crystal; symmetry; system; functional; density of states within about 0.4 eV of the Fermi level [states/eV per atom]
Pt₄AgTe₈; No. 119; tellurium-site phosphorus (4-fold site), 1 of 16 replaced; PBEsol; 0.377